Simulation summary

| Formula | Method | Minimum Rh distance at the step's foot [Å] | net Bader charge at the bottom of the step [e] | Absolute Hirshfeld spin magnetic moment at the base of the step [μB] |
|---|---|---|---|---|
| single Pd atom adsorbed at the B step edge (triangular microfacet) of Rh(111) | PBEsol | 2.59 | -0.07 | 0.00 |